crystal & case & method & remark & result \\
\hline
zinc on the hafnium site near the interface of a-HfO$_2$ on a-InGaZn$_4$O$_7$ & 7-coordinated site (all O) in amorphous HfO$_2$, 1.0 Å away from interface 2 & r2SCAN & one site in one model; a metastable level in HSE06; includes a wider rearrangement of the stack; involves a charge at which the stack's own anions bond to each other; the same calculation in HSE06 missed its lab check & Fermi level above the amorphous InGaZn$_4$O$_7$ VBM at which charge states +1 and 0 have equal formation energy 0.44 eV \\
nitrogen on the oxygen site near the interface of a-Al$_2$O$_3$ on a-InGaZn$_4$O$_7$ & 3-coordinated site (all Al) in amorphous Al$_2$O$_3$, 5.2 Å away from interface 1 & r2SCAN & one site in one model; the same calculation in HSE06 missed its lab check & Fermi level above the amorphous InGaZn$_4$O$_7$ VBM at which charge states +1 and -1 have equal formation energy 1.16 eV \\